DFT results

OH-terminated α-cristobalite SiO$_{2}$(101) with 4.9 single Si-OH groups per nm², band of the O-H stretch of OH bonded to Hf and Si (one mode per cell) at the reacting site after the step O-Hf(NEtMe)(OH)2* + H2O → O-Hf(OH)3* + HNEtMe (earlier: Hf(NEtMe)4 binds at O-H and loses NEtMe as HNEtMe, then H2O replaces the grafted group's NEtMe with OH, releasing HNEtMe (twice)), simulation cell of 1.6 nm² by PBEsol (remark: the product may have lower forms) → average bond length for the stretching mode 0.982 Å